crystal & space group & case & functional & remark & result \\
\hline
Ba₂Ca₂Zn₂AsPBi₂ & Cm, No. 8 & P = 1.5 GPa & HSE & - & mean atomic volume 28.6 Å³ per atom \\
Bi₄LiPt₃Sr₂ & P4̄m2, No. 115 & - & PET-OMAD-S (machine-learned potential) & - & formation energy per atom -0.59 eV atom⁻¹ \\
CoPt3Ti3Al & C222 & - & OFR2 & doubtful: it includes the strain energy of another functional's geometry & formation energy per atom -0.78 eV atom⁻¹ \\
Cd3S2Te & P-3m1 & - & r²SCAN & - & average DOS within approximately ±0.4 eV of the Fermi level 0.149 states/eV per atom \\
SnMgSi₂O₇ & C2, No. 5 & - & r²SCAN & - & density 4.173 g cm⁻³; average nearest-neighbor distance ⟨d_NN⟩ 1.700 Å; lattice parameter a 6.490 Å; cell length b 8.375 Å; c 4.686 Å; β (conventional cell) 103.5 degrees \\
BiTeF & P3m1, No. 156 & - & rev-vdW-DF2 & - & elastic modulus C13 26.61 GPa; elastic modulus C33 24.81 GPa; elastic modulus C44 14.19 GPa; median optical excitation energy 3.267 eV; ν_H 0.301 \\
CuNpAsO & P4/nmm, No. 129 & - & MACE-MPA-0 (machine-learned potential) & - & K_0 96 GPa \\
PbBa₄Br₁₀ & I4/m, No. 87 & - & DFT-LDA & - & theoretical minimum direct energy gap 3.521 eV \\
CrMgF₅ & C2/c, No. 15 & - & r²SCAN & - & formation energy per atom -3.37 eV atom⁻¹ \\
TaCr2 & P63/mmc & - & GGA-PBEsol & - & average DOS within approximately ±0.4 eV of the Fermi level 1.003 states/eV per atom \\
Al₃Cu₃Ag & R3m, No. 160 & - & SOGGA & - & mean atomic volume 13.8 Å³ per atom \\
MnTlNaH₆ & F4̄3m, No. 216 & - & TASK & not the ground state & highest spin moment of any atom 3.303 μB \\
PdLa₂As₂ & P6₃/mmc, No. 194 & - & PET-OMAD-S (machine-learned potential) & - & formation energy per atom -1.36 eV atom⁻¹ \\
TlNa2Bi & Pmmn & - & PET-MAD-S 1.6 (machine-learned potential) & - & mean atomic volume 28.3 Å³ per atom \\
Cu₂AgTi & Pmm2, No. 25 & using the CoAgCu₂ cell parameters & r²SCAN & - & theoretical bandgap energy 0.00 eV \\
Pd₂PtCd & P4/mmm, No. 123 & - & r²SCAN & - & density 13.57 g cm⁻³; average nearest-neighbor distance ⟨d_NN⟩ 2.800 Å; lattice parameter a 4.068 Å; c 3.847 Å; average distance from the Cd site to its 12 nearest neighbors 2.825 Å \\
Nb2Si3C5 & I-4m2 & - & MACE-MPA-0 (machine-learned potential) & - & G_H 63.28 GPa; Hill-averaged Young's modulus 170.4 GPa; elastic modulus C11 322.9 GPa; elastic modulus C12 70.95 GPa; elastic modulus C13 147.9 GPa; elastic modulus C33 284.4 GPa \\
AgPd₂Sb & P4/mmm, No. 123 & - & DFT-LDA & - & mean atomic volume 16.5 Å³ per atom \\
InB₃N₄ & Imm2, No. 44 & using the GaB₃N₄ cell parameters & DFT-LDA & - & average DOS within approximately ±0.2 eV of the Fermi level 0.043 states/eV per atom \\
Hf₁₀Si₆C & P3̄1m, No. 162 & - & r²SCAN & - & average DOS within approximately ±0.4 eV of the Fermi level 0.464 states/eV per atom \\
HfTiO4 & Pm & - & PBEsol+DMFT & - & largest persistent d-electron local moment in the paramagnet 0.000 μB; maximum equal-time d-shell moment 1.158 μB \\
HfNiGa & P-62m & -1.5% biaxial strain in the (0001) plane & GGA-PBEsol & - & average DOS within approximately ±0.2 eV of the Fermi level 0.416 states/eV per atom; E_strain 4.528 meV atom⁻¹; mean in-plane normal stress in the tension-positive convention -2.147 GPa \\
TaNb2Ni2Al7 & Cm & - & optB86b-vdW & doubtful: it includes the strain energy of another functional's geometry & formation energy per atom -0.28 eV atom⁻¹ \\
In4MnPd5 & P4/mmm & - & GGA-PBEsol & not the ground state; without LO-TO splitting & ω_max(Γ) 212 cm-1 \\